{"compound": "tetragonal Co₂YSi₂", "space_group": "P4/nmm, No. 129", "method": "DFT (r2SCAN)", "net spin moment [μB/atom]": 0.00}
{"compound": "ZrSi2-type hafnium disilicide", "method": "DFT (r2SCAN)", "net spin moment [μB/atom]": 0.00}
{"compound": "monoclinic ordered Sn₀.₅Si₀.₅As", "space_group": "P2/m, No. 10", "method": "DFT (r2SCAN)", "net spin moment [μB/atom]": 0.00}
{"compound": "rhombohedral PdBiY₄Se₃", "space_group": "R3m, No. 160", "method": "r2SCAN+rVV10", "net spin moment [μB/atom]": 0.00}
{"compound": "rhombohedral ordered In₀.₅Al₀.₅Sb", "space_group": "R3m, No. 160", "method": "r2SCAN+rVV10", "net spin moment [μB/atom]": 0.00}
{"compound": "orthorhombic CuTlO", "space_group": "Pnma, No. 62", "method": "r2SCAN+U", "net spin moment [μB/atom]": 0.00}
{"compound": "trigonal AuCuAgY₃Te₆", "space_group": "P3, No. 143", "method": "DFT (r2SCAN)", "net spin moment [μB/atom]": 0.00}
{"compound": "triclinic Cd₃Li₂GeTe₃Se₃", "space_group": "P1, No. 1", "method": "DFT (r2SCAN)", "net spin moment [μB/atom]": 0.00}
{"compound": "triclinic ordered PdI₁.₅Br₀.₅", "space_group": "P1̄, No. 2", "method": "DFT (r2SCAN)", "net spin moment [μB/atom]": 0.00}
{"compound": "rhombohedral RhSm₂Ca₅", "space_group": "R3̄m, No. 166", "method": "DFT (PBEsol)", "remark": "4f moments left out", "net spin moment [μB/atom]": 0.00}
{"compound": "cubic Ta₃HfC₄", "space_group": "Pm3̄m, No. 221", "method": "DFT (r2SCAN)", "net spin moment [μB/atom]": 0.00}
{"compound": "rhombohedral Mo₆MgLi₂CN₈", "space_group": "R3m, No. 160", "method": "DFT (r2SCAN)", "net spin moment [μB/atom]": 0.00}